{"compound": "TaNbN2", "space_group": "P-6m2, #187", "method": "RPBE", "electronic DOS in a window of about ±0.4 eV centered on the Fermi energy [states/eV per atom]": 0.085}
{"compound": "PdNiGe2(010) surface", "space_group": "P21/m, #11", "system": "5.3 Å slab", "method": "DFT (PBEsol)", "work function φ [eV]": 4.49}
{"compound": "SnSeS", "system": "sheet", "method": "DFT (PBEsol)", "mean NN distance [Å]": 2.613, "distance between the outermost atomic planes [Å]": 3.222, "a-axis lattice constant [Å]": 6.449, "b-axis lattice constant [Å]": 11.17, "mean separation ⟨d⟩ between selenium and its 3 closest neighbors [Å]": 2.698, "mean separation ⟨d⟩ between sulfur and its 3 closest neighbors [Å]": 2.582}
{"compound": "InGa2AlO6", "space_group": "R3", "system": "neutral Ga vacancy (site 1 of 2), 40-atom cell, from the pure elements", "method": "BLYP", "remark": "doubtful: it includes the strain energy of another functional's geometry", "energy of formation [eV]": 8.13}
{"compound": "IrTe2 (iridium ditelluride)", "space_group": "P-3m1, #164", "method": "DFT-LDA", "formation energy per atom [eV atom⁻¹]": -0.29}
{"compound": "PtPdS4", "space_group": "P2/m, #10", "method": "rev-vdW-DF2", "a-axis lattice constant [Å]": 4.710, "b-axis lattice constant [Å]": 3.591, "lattice constant c [Å]": 6.233, "crystallographic density Dx [g/cm³]": 6.770, "mean NN distance [Å]": 2.401, "conventional unit cell angle β [°]": 90.09}
{"compound": "zincblende germanium carbide", "method": "SevenNet-0 (machine-learned potential)", "K0 [GPa]": 166}
{"compound": "InAuCuSb(11-20) surface", "space_group": "P3m1, #156", "system": "8.6 Å slab", "method": "DFT-LDA", "electronic DOS in a window of about ±0.2 eV centered on the Fermi energy [states/eV per atom]": 0.546}